At the r2SCAN-L level, Sc₂PAs (space group No. 166) shows a density of states N(E) averaged over approximately EF ± 0.2 eV of 0.117 states/eV per atom.

According to optPBE-vdW, PdNiP (space group No. 189) has a density of states N(E) averaged over approximately EF ± 0.2 eV of 0.677 states/eV per atom.